First-principles data

| Compound | System | Functional | Broken backbonds per supercell |
|---|---|---|---|
| Br-adsorbed NiAl(110) (θ = 8.7 Br/nm², initially adsorbate-free surface) | 0.92 nm² slab cell | r2SCAN+rVV10 | 0.0 |
| hydroxylated α-Al2O3(0001) (15.3 μ-OH nm⁻²) after F-for-OH substitution at 0.7 nm⁻² | 1.37 nm² slab cell | r2SCAN+rVV10 | 0.0 |